Computed values

Q: What does PBE+D3(BJ) give for rhombohedral LaAlO3 [R-3c] (-0.5% biaxial strain in the (0001) plane)?
A: The strain energy per atom is 0.711 meV atom⁻¹ and the direction-averaged in-plane stress σip (positive for tension) is -2.133 GPa.

Q: What does non-SCC DFTB (tight binding) give for stishovite (SiO2) [P42/mnm] (+1% uniaxial strain along [110])?
A: The strain energy per atom is 1.437 meV atom⁻¹ and the uniaxial stress (tension positive) is 6.077 GPa.

Q: What does PW91 give for antifluorite dimagnesium silicide (+3% uniaxial deformation along [001])?
A: The strain energy per atom is 6.374 meV atom⁻¹ and the uniaxial stress (tension positive) is 3.161 GPa.

Q: What does TPSS give for sodium antimony hexafluoride [Fm-3m] (-1.5% uniaxial deformation along [111])?
A: The strain energy per atom is 0.433 meV atom⁻¹ and the uniaxial stress (tension positive) is -0.185 GPa.